Computed values

- InGaZnO₄ (P2/m, No. 10), O self-interstitial, Ga and Zn ordered in rows, charge +1, spin 1/2, about Cs symmetry, nucleus: In with 6 O at 2.12 to 2.31 Å, 2.31 Å from the atom with the most spin: DD-PBE0 on HSE06 geometries (remark: the state is in doubt; the isotropic part lacks core polarization) isotropic part of the ¹¹⁵In hyperfine interaction -16.7 MHz, axial component of the ¹¹⁵In hyperfine tensor, (A∥ − a_iso)/2 -0.62 MHz
- Ir(111) with 1.0×10¹⁴ F/cm² on its terrace, etch step *IrF + *F → IrF2(g) (the Ir is an adatom, and takes F from the terrace), 1.02 nm² cell: r²SCAN+rVV10 (remark: not checked against measurements; the open-shell product is less sure) ΔE to the separated products 4.32 eV, product desorption energy 3.94 eV
- tetragonal GeO₂, Cu diffusing interstitially, path: the lowest for long-range travel along one line, charge +2: DFT (PBEsol) (remark: not checked against measurements) E_mig 0.36 eV, activation volume for migration (positive when the barrier increases with pressure) 0.3 Å^3
- C₂H₅ adsorbate on the Co/Si-terminated CoSi(100) facet: r²SCAN+rVV10//rev-vdW-DF2 (remark: the same calculation in rev-vdW-DF2 missed its lab check; the slab's lower magnetic state isn't used) E_form using CH₄ gas and H₂ gas as references 0.75 eV
- gaseous InH2I, name: dihydridoiodoindium: ωB97X-D3(BJ) harmonic wave number ν̃ of vibration 1 of 6 in order of increasing energy 221 cm-1, harmonic wave number ν̃ of vibration 2 of 6 in order of increasing energy 400 cm-1, harmonic wave number ν̃ of vibration 3 of 6 in order of increasing energy 536 cm-1, harmonic wave number ν̃ of vibration 4 of 6 in order of increasing energy 593 cm-1, harmonic wave number ν̃ of vibration 5 of 6 in order of increasing energy 1900 cm-1, harmonic wave number ν̃ of vibration 6 of 6 in order of increasing energy 1904 cm-1
- a free-standing (100) film of 8 cation layers cut from tetragonal (P42/nmc) ZrO2, indexed on a 3.6 × 3.6 × 5.2 Å cell, with 1 × (O replaced by 2 F) on each face per 37 Å² cell: r²SCAN+rVV10 (remark: not checked against measurements; it may have no barrier to the lower form; only metastable) effective coordination number in cation layer 1 from the surface, averaged over both faces 5.7, effective coordination number in cation layer 2 from the surface, averaged over both faces 6.9, effective coordination number in cation layer 3 from the surface, averaged over both faces 6.45, effective coordination number in cation layer 4 from the surface, averaged over both faces 6.6
- Ca-alloyed SrTiO₃ perovskite with 4 Ca on the Sr sublattice per 8 formula units, one quasi-random cell, (001) film clamped to the lattice of SrVO3, space group Pm, pseudocubic axes a ≤ b, single domain at 0 K and fixed strain: r²SCAN+rVV10 with PBEsol's Born charges and ε∞ (remark: this method missed its lab check; the perovskite cell's tilts and polarity may come from its cation order; for one orientation of the dopants; the field probably drives it into or near another form; the cell is polar, so this may be a frozen ferroelectric's response; r2SCAN+rVV10 missed a lab check of how strain shifts anatase's soft mode; omits the quantum motion that keeps real SrTiO3 non-polar) induced polarization along the film normal at E = 1 MV/cm (softer bias polarity) 8.47 μC cm⁻², out-of-plane energy storage density at 1 MV/cm (softer polarity) 4.97 J/cm³
- bare Si0.5Ge0.5(100), with buckled dimers (p(2×2)) versus amorphous SiO2 with 4.1 OH per nm², initial uptake of PH3 with no inhibitor, precursor at 10 Pa: transition-state theory on optB88-vdW//r²SCAN+rVV10 (no better than guessing on published processes) (remark: r2SCAN+rVV10 missed its lab check on sticking probabilities; first steps on ideal surfaces, not a film's selectivity; one patch of a glass that a learned potential made; the limits are for a further step that takes 1 s or no time; the slab has a lower form; this approach missed its lab check on selectivity; uptake on bare SiGe may be too low) lower limit of log10 of the uptake-rate selectivity for bare SiGe over SiO₂ at 400 °C 11.5, lower limit of log10 of the uptake-rate selectivity for bare SiGe over SiO₂ at 500 °C 8.3, lower limit of log10 of the uptake-rate selectivity for bare SiGe over SiO₂ at 600 °C 5.9, upper limit at 400 °C of the common logarithm of the rate of uptake on the bare SiGe surface normalised to that on SiO₂ 21.0, upper limit at 500 °C of the common logarithm of the rate of uptake on the bare SiGe surface normalised to that on SiO₂ 18.6, upper limit at 600 °C of the common logarithm of the rate of uptake on the bare SiGe surface normalised to that on SiO₂ 16.7
- gaseous IrF5⁻, doublet, anion of: iridium pentafluoride: ωB97X-D3(BJ) ZPVE 0.274 eV, ω_min (harmonic) 102 cm-1, highest normal-mode frequency (harmonic) 670 cm-1
- gas-phase reaction NbCl4(OMe) → NbCl4 + OMe: CCSD(T)//PBE0-D3(BJ) (remark: not checked against measurements) BDE at 298 K 328.5 kJ mol⁻¹
- Hf₂Pt₃ (I4/mmm, No. 139), r2SCAN structure: LAK (remark: the lattice has imaginary phonons at 295 K in one or more functionals) ballistic conductance per unit area across the (001) plane 0.421 ×10¹⁵ S/m², ballistic conductance per unit area across the (100) plane 0.582 ×10¹⁵ S/m², ballistic conductance per unit area across the (110) plane 0.632 ×10¹⁵ S/m², ballistic conductance per unit area across the (101) plane 0.580 ×10¹⁵ S/m², ballistic conductance per unit area across the (111) plane 0.629 ×10¹⁵ S/m²
- pair of neutral V and Ge atoms in vacuum, lowest electronic state found, positive if the Ge end is positive: scalar-relativistic r²SCAN dipole at 0.25 Å internuclear separation -0.61 D, dipole at 0.3 Å internuclear separation -0.79 D, dipole at 0.35 Å internuclear separation -1.82 D, dipole at 0.4 Å internuclear separation -2.72 D, dipole at 0.45 Å internuclear separation -3.97 D, dipole at 0.5 Å internuclear separation -3.09 D
- a-InGaO (In:Ga = 1:1), In atom (bonded to 6 O; 3.80 Å from the defect) at an O vacancy holding one H (charge +1; as H on metal; the missing O was bonded to 3 In and 1 Ga; nearest metals Ga at 1.8 Å, In at 2.3 Å, In at 2.4 Å, Ga at 3.2 Å and In at 3.3 Å): LAK on r²SCAN geometries (remark: such values missed their lab check, which had only other elements; a learned potential made the glass) C_Q(¹¹⁵In) -196 MHz
- Sr-doped wurtzite ZnO with Sr on 16.7% of cation sites, stress-free, one quasi-random Zn40Sr8O48 cell: r²SCAN+rVV10 (remark: this method missed its lab check) basal-plane high-frequency permittivity ε∞,11, 3 ∥ c 4.16, ε∞ parallel to c 4.19
- a shorted capacitor of wurtzite ZnO (0001) between Si-ended NiSi2(111) electrodes, 8 cation planes thick, fluorite-type NiSi2 strained to fit the film, abrupt single-domain model: HSE06 band edges on the r²SCAN+rVV10 line-up (remark: this method missed its lab check; carriers spilled into the film in r2SCAN+rVV10, so barriers and fields reflect a pinned band edge, not the interface) electron injection barrier at the electrode from which the polarization points away -0.30 eV, n-type Schottky barrier with polarisation pointing towards the interface 0.43 eV, Schottky barrier for holes ΦBp (P away from the contact) 2.85 eV, hole barrier height for polarization directed toward the interface 2.12 eV
- a-HfO₂/a-SiO₂ MIM structure (TiN(001) electrodes, added O dose of 1.7 × 10¹⁴ atoms/cm²), interstitial O (3.2 Å into the electrode from the electrode's outer plane against the amorphous HfO2; nearest its centre are O at 0.0 Å, Ti at 1.9 Å and Ti at 1.9 Å) in a stack: PBEsol on r²SCAN geometries (remark: atoms' shifts narrowly missed their lab check; one small model of the interface) defect-induced initial-state Ti 2p binding-energy shift averaged over 4 atoms 1.9 Å from the defect center 0.21 eV, initial-state N 1s binding energy shift due to the defect, for a single atom 2.1 Å from the defect centre -0.44 eV, defect-induced N 1s core-level binding energy shift (initial-state approximation, mean of 2 atoms at 2.2 Å from the defect centre, lower-valued of 2 groups there) -0.44 eV, initial-state contribution to the defect-induced N 1s binding-energy shift ΔEB of an individual atom 2.2 Å from the defect center (algebraically higher of 2 distinct shifts at that distance) -0.36 eV, defect-induced N 1s core-level binding energy shift (initial-state approximation, mean of 4 atoms at 3.5 Å from the defect centre, lower-valued of 2 groups there) 0.03 eV, defect-induced N 1s BE shift without final-state effects (mean of 3 atoms 3.5 Å from the defect center, higher signed value of the 2 site types there) 0.06 eV
- N in place of O at the head-to-tail 90° domain wall on (011) in polar orthorhombic (Pca21) HfO2, a twin that exchanges b and c, by the operation (a,c,b), charge -1, defect at (0.25, 0.75, 0.75) of the non-polar parent's cell, 3-fold O site, one defect per 74 Å² of wall: r²SCAN on r²SCAN+rVV10 geometries (remark: not checked against measurements; the periodic cell distorts the wall's potential step; the wall slides freely from some places; uncorrected for its images' field, which can attract the wall) defect–domain-wall binding energy (positive = attractive) 0.120 eV
- rutile TiO2 with 2 Al for Ti and 1 O vacancy in 8 formula units, lowest arrangement found, (110) film at +1% biaxial strain, space group Cm, the ideal rutile cell's axes a ≤ b, single domain at 0 K and fixed strain: r²SCAN+rVV10 with PBEsol's Born charges and ε∞ (remark: this method missed its lab check; undoped rutile TiO2 comes out much too soft) lowest principal value of the static dielectric constant κ 33.7, middle principal value of the diagonalised static permittivity tensor 35.7, static dielectric constant εs (largest principal component) 111
- pristine Cu₂O(111), ordered monolayer of the carboxylic acid C7H5F9O2 (R-COOH → RCOO* + H*, R = 1H,1H,2H,2H-perfluorohexyl, H* on a surface anion), 2.15 molecules per nm², 2 per cell: optB88-vdW on rev-vdW-DF2 geometries (remark: not checked against measurements; a non-stoichiometric surface may be more stable; protons moved, so the layer isn't quite the equation's product; includes a rearrangement of the surface) energy change per molecule on reaction of the gas with the uncoated surface (negative if energy is released) -2.27 eV
- O vacancy holding one H in amorphous Ga-Zn oxide (Ga:Zn = 2:1), mean over sites: HISS + transition-state theory with r²SCAN prefactors (remark: a learned potential made the glass; not checked against measurements) order of magnitude (log10) of the per-second rate of the lowest-barrier H hop among the metals at 100 °C, charge state +1 -13.9, order of magnitude (log10) of the per-second rate of the lowest-barrier H hop among the metals at 250 °C, charge state +1 -6.1, order of magnitude (log10) of the per-second rate of the lowest-barrier H hop among the metals at 400 °C, charge state +1 -1.8
- the reaction cyclo[CH(SiCl3)CHCHCHCH]* → (Cp)* + SiCl3* on Ni-terminated δ-Ni2Si(100) (axes b < a < c): r²SCAN+rVV10//rev-vdW-DF2 (remark: the same calculation in rev-vdW-DF2 missed its lab check) activation barrier relative to the adsorbed reactant 1.42 eV, energy of the activated complex relative to the reactant in the gas phase -1.03 eV
- reaction SnOI₂(g) → SnI₂(g) + O(g): CCSD(T)//ωB97X-D3(BJ) (remark: not checked against measurements) dissociation energy at 0 K 2.68 eV
- H at an interstitial site in amorphous In-Ga-Zn oxide (In:Ga:Zn = 2:1:3 at. ratio), charge 0, with H bonded to Zn at 1.69 Å, Zn at 1.70 Å, and 2.51 Å from the nearest O: DFT (r2SCAN) (remark: a learned potential made the glass) net charge on H by Bader partitioning -0.32 e
- gaseous ReCp(CO)2(OH2): PBE0-D3(BJ) d_min(Re-C), central atom to ligand 1.885 angstrom, longest rhenium-carbon distance from centre to ligand 2.318 angstrom, R(Re-O), central atom-ligand 2.247 angstrom, IAO atomic charge at the Re centre 0.59 e, q_Bader(Re), central atom 1.17 e